r2SCAN meta-GGA predicts that double perovskite YBa2SbO6 has an electron-phonon contribution to the band gap temperature coefficient at 300 K (fixed lattice) of -1.21 meV/K, a constant-volume zero-point band-gap renormalisation of -527 meV and a fixed-lattice el-ph ΔEg(300 K) including ZPR of -758 meV.
r2SCAN meta-GGA gives CdLu2S4 thiospinel (at 300 K) a phonon thermal conductivity of 7.3 W/(m K), a lattice thermal conductivity κ_pure of isotopically pure material of 7.4 W/(m K), a lattice thermal conductivity κL for 100 nm grains of 2.9 W/(m K), a lattice contribution to the thermal diffusivity of 4.6 mm²/s, a volumetric specific heat at constant volume of 1.59 MJ/(m³ K) and an anharmonic phonon linewidth as a percentage of phonon frequency (weighted by heat capacity) of 1.6.
r2SCAN meta-GGA predicts that BiYO3 (C2/c) has an rms displacement u_rms of O along [100] at T = 298 K of 0.113 Å, a u_rms(O) along b at 298 K of 0.112 Å and a r.m.s. amplitude of thermal vibration of O along the c-axis at T = 298 K of 0.104 Å.
r2SCAN meta-GGA gives Be2Na4K2O5 (P42/mnm) a ΔHf of -1.93 eV atom⁻¹.